{"compound": "Pd3Pt5B4", "space_group": "Cm", "method": "PBEsol", "calculated band gap [eV]": 0.00}
{"compound": "Cu2CdSnS2Se2", "space_group": "C2", "system": "+1.5% biaxial strain in the (001) plane, other dimensions held", "method": "r²SCAN+rVV10", "remark": "doubtful: the gap is so narrow that the bands may be crossed or inverted", "calculated band gap [eV]": 0.03}